Simulation summary

Compound	Space group	System	Functional	Remark	Result
amorphous Y2O3 on amorphous SiO2	-	O atom (bonded to 3 Y at 2.15 to 2.18 Å; 5.2 Å into the amorphous Y2O3 from the interface) in a stack	r2SCAN ΔSCF on HSE06 geometries	atoms' shifts narrowly missed their lab check; one small model of the interface	core-level O 1s binding-energy shift (relative to the mean line inside the amorphous Y2O3) -0.17 eV
ClF3 adsorbed on TiN(111), with a full layer of O in the places of the next N, and H on one O in three	-	coverage 1.08 per nm², reacted: split into Cl (on Ti), 2 × F (on Ti) and HF (with H from the surface, unbound), 3 Cl-F bonds opened	r2SCAN+rVV10	an idealized termination	shortest bond from adsorbate Cl to surface Ti 2.24 Å; shortest bond from adsorbate F to surface Ti 1.78 Å; shortest bond from adsorbate F to surface H 0.93 Å; shortest hydrogen bond (O-H···F, from the surface's H to the acceptor) 1.80 Å
clean Cu(111) surface versus an a-HfO2 surface with 6.7 OH groups per nm²	-	initial uptake of MoO2Cl2 after the inhibitor 3-hexyne (100 Pa; a full layer wherever it stays), precursor partial pressure 10 Pa	transition-state theory on r2SCAN+rVV10 (no better than guessing on published processes)	this method missed its lab check on sticking probabilities; first steps on ideal surfaces, not a film's selectivity; one patch of a glass that a learned potential made; this approach missed its lab check on selectivity; uptake on Cu(111) is rough	log10 of the uptake rate on Cu(111) over that on HfO2 (250 °C) 0.0
cubic zinc-blende AlN with 16.7% of the cations substituted by Zn and 16.7% by Si	-	unstressed, disorder represented by a single Al32Zn8Si8N48 quasirandom cell	DFT (LDA)	not checked against measurements	lattice constant a 4.334 Å
quartz (silica)	P3221	palladium on the silicon site (Pd_{Si}), lowest-energy configuration for each charge state	hybrid DFT (HSE06)	the spin is unsure; not checked against measurements	transition level above valence band (0/-1) 2.70 eV; pressure coefficient of the transition level's height above the valence band (0/-1) 110 meV/GPa; pressure coefficient of the transition level's depth below the conduction band (0/-1) -5 meV/GPa
Ga-site-doped GaAs (F-43m) with 6.9×10²⁰ Cd atoms per cm³ (3.12% of that sublattice)	-	periodically repeated neutral dopants, lattice constants fixed at the undoped r2SCAN values, no SOC	HSE06 on r2SCAN geometries	not checked against measurements	shift of the valence band edge on doping (aligned at the host's cores) 0.125 eV; spectral weight kept by the valence band edge 94 %; share of the valence band edge on Cd 2.7 %; shift of the conduction band edge on doping (aligned at the host's cores) 0.054 eV; spectral weight kept by the conduction band edge 94 %; share of the conduction band edge on Cd 0.3 %
amorphous InGaZnO4	-	Ga atom (neighbours O at 1.90, 1.90, 1.91 and 1.96 Å; H at 1.90 Å; nearest metal Ga at 3.10 Å; 1.9 Å from the defect) at an O vacancy holding one H (charge +1; as H on metal; the missing O was bonded to 1 In and 2 Ga; nearest metals Ga at 1.9 Å, Ga at 2.1 Å, In at 2.3 Å, Zn at 2.8 Å and Zn at 3.1 Å)	LAK ΔSCF on r2SCAN geometries	not checked against measurements; a learned potential made the glass; includes a lasting rearrangement of the glass; without the cell's charged background, about 0.2 eV higher per unit of positive charge	core-level Ga 2p binding-energy shift (relative to its element's mean in the defect-free film) 0.06 eV
YNi2P2	I4/mmm	structure optimized with r2SCAN	r2SCAN + SOC + Boltzmann transport with a constant mean free path	the same calculation in r2SCAN missed its lab check	ordinary weak-field Hall coefficient at 295 K (negative if electron-like) (field along a) 2.72 ×10⁻¹⁰ m³/C; ordinary weak-field Hall coefficient at 295 K (negative if electron-like) (field along c) 3.35 ×10⁻¹⁰ m³/C; ordinary weak-field Hall coefficient at 295 K (negative if electron-like) (averaged over directions) 2.93 ×10⁻¹⁰ m³/C
the aqueous cleavage of the Si-O bond of Si(OSiH3)2Cl-OSiH3 (a cluster model of SiO2) by HF2⁻	-	3 further explicit waters, etchant at 1 mol/L, associative path	ωB97M-V/SMD//B3LYP-D4	this method missed its lab check; the change with temperature is unreliable	Gibbs energy barrier at 80 °C (largest rise from the reactants or any minimum reached first) 55.0 kJ/mol; log10 of the Eyring rate per bond in s⁻¹ (80 °C, 1 mol/L of etchant) 4.7
gallium nitride	P63mc	iron on the gallium sublattice at a threading mixed dislocation with b = 1/3⟨11-23⟩, b = 1/3⟨11-23⟩, line direction [0001], slip plane (1-100), lowest-energy core found, one defect every 10.4 Å along the line	DFT (r2SCAN)	not checked against measurements	transition level above the bulk valence band (+1/0, at the core) 0.81 eV; transition level above the bulk valence band (0/-1, at the core) 1.85 eV; transition level above the bulk valence band (+1/0, in the bulk) 0.01 eV
H2S(ads) on clean Ni(100)	-	coverage 1.04 per nm², reacted: split into S (on Ni) and 2 × H (on Ni), 2 S-H bonds opened	RPBE	the same calculation in r2SCAN+rVV10 missed its lab check; other products may be lower	reactive adsorption energy from the gas (negative if exothermic) -2.97 eV
vacant O site near the interface of (001)-oriented monoclinic HfO2 on amorphous SiO2	-	2.5 Å into the monoclinic HfO2 from interface 1, total charge +2, reaction: H in the O vacancy + H on a nearby anion → the vacancy + H2	HISS + transition-state theory with a kT/h prefactor	one path at one site in one model; not checked against measurements	log10 of the zero-point-corrected forward rate per second (at 125 °C) -1.7; log10 of the zero-point-corrected forward rate per second (at 400 °C) 4.5; log10 of the zero-point-corrected reverse rate per second (at 125 °C) 4.5; log10 of the zero-point-corrected reverse rate per second (at 400 °C) 8.1
gas-phase dissociative ionization e⁻ + Mo(NtBu)Cl → MoCl + NtBu⁺ (rearranged) + 2 e⁻	-	-	PBE0-D3(BJ)//ωB97X-D3(BJ)	not checked against measurements	thermochemical threshold energy at 0 K 10.41 eV
EtSH adsorbed on bare Si(100), with buckled dimers (p(2×2))	-	coverage 0.85 × 10¹⁴ cm⁻², molecular state	CCSD(T)-corrected RPA+rSE//r2SCAN+rVV10	this method missed its lab check; at best metastable, as a reacted form is lower in r2SCAN+rVV10	adsorption energy (negative if bound) -1.33 eV
gaseous InMeCl	-	name: chloro(methyl)indium	binary-encounter-Bethe (BEB) theory on Hartree-Fock orbitals with an ωB97M-V threshold	not checked against measurements	peak total electron-impact ionization cross section 10.4 Å²; electron energy at the peak of the ionization cross section 70 eV
a 3-atom Ru cluster on Si0.5Ge0.5(100)-(2×1), with one H on each dimer atom	-	lowest form found, including any reaction with the surface	DFT (PBEsol)	the same calculation in r2SCAN+rVV10 missed its lab check; may include a change of the surface itself; an atom lies within the surface; it reacts with the surface, and a lower structure may well be missing	energy per atom relative to the bulk metal 1.40 eV; binding energy per atom against free atoms (positive if bound) 6.36 eV
molybdenum mononitride	Pnma	interstitial cobalt atom (Co_{i})	RPBE on r2SCAN geometries	not checked against measurements; the perfect host can distort, which makes this less sure	solution energy (against bulk Co) 3.69 eV
wurtzite Al0.75Sc0.25N doped with 8.33% B on the cation sites	-	fully relaxed, one Al32Sc12B4N48 SQS, uniform switching through the layered hexagonal (P6_3/mmc) structure	DFT (PBEsol)	not checked against measurements	switching barrier 129.4 meV per formula unit; energy of the reversed state relative to the start, with the dopants left in place 5.7 meV per formula unit
gas-phase dissociation HfCl2(NEtMe)⁺ (rearranged) → HfCl(NEtMe)⁺ (rearranged) + Cl	-	-	ωB97M-V//ωB97X-D3(BJ)	not checked against measurements	dissociation energy at 0 K 4.97 eV
monoclinic zirconia	-	chromium on the zirconium site (Cr_{Zr}), spin-polarized, total moment 1 μB at charge state +1 and 2 μB at charge state 0	DFT (r2SCAN)	such values missed their lab check	effective phonon energy (charge +1, along the +1/0 configuration coordinate) 34 meV; relaxation energy (charge 0, from the geometry of charge +1) 1.08 eV; Huang Rhys factor (charge 0, from the geometry of charge +1) 27; effective phonon energy (charge 0, along the +1/0 configuration coordinate) 34 meV; emission width at 0 K (electron capture at charge +1) 0.54 eV
CsCl-type nickel beryllide	-	structure optimized with r2SCAN	LAK + Boltzmann transport with a constant mean free path	the same calculation in r2SCAN missed its lab check; the lattice has imaginary phonons at 295 K in one or more functionals; the mean Hall coefficient's sign depends on the scattering that is assumed	ordinary weak-field Hall coefficient at 295 K (negative if electron-like) -0.975 ×10⁻¹⁰ m³/C
amorphous Si3N4 film surface with NH2 and NH site densities of 4.3 and 4.3 nm⁻², respectively	-	reaction N-H* + RuCp2 → N-Ru(C5H5)* + CpH (RuCp2 = bis(cyclopentadienyl)ruthenium) at a full inhibitor layer of acetylacetone (enol) (bound by Hacac + NH2* → C5H7O2* + NH3; 3.4 per nm²), 1.16 nm² supercell, gas pressure 10 Pa	transition-state theory on r2SCAN+rVV10	not checked against measurements; from a constrained structure, not a true saddle; its edge-sharing tetrahedra may be unusually reactive; one patch of a glass that a learned potential made; the slab has a lower form; with estimated vibrations	Arrhenius activation energy of the reaction from the adsorbed state (250 °C) 6.13 eV; log10 of the prefactor of the reaction from the adsorbed state in s⁻¹ (250 °C) 11.8; log10 of the rate constant of the reaction from the adsorbed state in s⁻¹ (250 °C) -47.2; log10 of the reaction probability per collision (250 °C) -58.5
bare RuAl (110) substrate	-	C atom (bonded to 2 H, N and C) of intact adsorbed HNEtMe, adsorption density 1.00 nm⁻²	RPBE ΔSCF on r2SCAN+rVV10 geometries	not checked against measurements	core-level C 1s binding-energy shift (relative to C bonded to 2 H, N and C in gaseous HNEtMe, after adding the adsorbate-free surface's work function) -0.51 eV
interstitial Mg in amorphous SiO2	-	charge state 0, ground-state site in each structural model, averaged over models	DFT (r2SCAN)	a learned potential made the glass	Bader charge of Mg 1.77 e; net spin moment 0 μB
SrTiO3–CaTiO3 perovskite superlattice with (111) orientation	-	3 and 1 cation planes in turn, stress-free, space group R3	DFT (PBEsol)	not checked against measurements	lowest zone-center optical phonon (40-atom cell, no LO-TO splitting) 54 cm-1; highest zone-center optical phonon (40-atom cell, no LO-TO splitting) 820 cm-1
tetragonal (P42/nmc) Hf0.5Zr0.5O2 with Sm on 12.5% of the cation sites and compensating vacancies on 3.12% of the O sites	-	stress-free, one quasi-random Hf14Zr14Sm4O62 cell	DFT (PBEsol)	the same calculation in r2SCAN+rVV10 missed its lab check; the polar phase is strongly distorted; the tetragonal cell is distorted, and is tetragonal only on average; nearer to cubic than to tetragonal	energy relative to the polar Pca21 phase -26.3 meV per formula unit
Rh(CH2CHCH2)3 adsorbate on Si-terminated RhSi(011) with the MnP structure (lattice axes b < a < c)	-	-	optB88-vdW//rev-vdW-DF2	the same calculation in rev-vdW-DF2 missed its lab check on binding energies	harmonic free energy of adsorption at 10 Pa (200 °C) -0.05 eV; harmonic free energy of adsorption at 10 Pa (300 °C) 0.24 eV; harmonic free energy of adsorption at 10 Pa (400 °C) 0.52 eV
gas-phase reaction SiMe3(SiMe3) → SiMe3 + SiMe3	-	-	a collision-limit estimate on ωB97M(2)//PBE0-D3(BJ)	not checked against measurements	log10 of an upper bound on the high-pressure rate constant in s⁻¹ (200 °C) -17.4; log10 of an upper bound on the high-pressure rate constant in s⁻¹ (300 °C) -10.9; log10 of an upper bound on the high-pressure rate constant in s⁻¹ (400 °C) -6.4
clean p(2×2) Ge(100) with tilted (buckled) surface dimers and adsorbed CH4	-	coverage 0.78 × 10¹⁴ cm⁻², molecular state	ωB97M-V//r2SCAN+rVV10	the same calculation in r2SCAN+rVV10 missed its lab check	adsorption energy (negative if bound) -0.23 eV
Ir(111), with a quarter layer of O in fcc hollows (2×2)	-	C atom (bonded to 3 H and C; one of 2 alike) of intact adsorbed acetylacetone (enol), coverage 0.98 per nm²	r2SCAN on r2SCAN+rVV10 geometries	a bond of the surface opens	Bader charge of C (ground state) 0.05 e; Bader charge of C (with the core hole, counting its charge) -1.10 e; adsorbate's gain of Bader electrons with the core hole (which overstates the charge transfer) 0.52; range of the initial-state C 1s shifts over the like atoms (highest less lowest) 0.15 eV
aqueous conversion of [Fe(H3SiO4)(H2O)5]⁺ (octahedral, quintet, ligand bound by 1 O, protonated at O ×3) to [Fe(H3SiO4)(H2O)4]⁺ (trigonal bipyramidal, quintet, ligand bound by 1 O, protonated at O ×3)	-	balanced by liquid water; ligand, in any protonation state: silicate	r2SCAN-D4/SMD//B3LYP-D4 with no outer waters	not checked against measurements	standard Gibbs energy change at 25 °C 5.0 kJ/mol
gas-phase dissociative electron attachment e⁻ + iBu → Me2C=CH2 + H⁻	-	parent molecule: isobutyl radical	PBE0-D3(BJ)//ωB97X-D3(BJ)	not checked against measurements	thermochemical threshold energy at 0 K 0.76 eV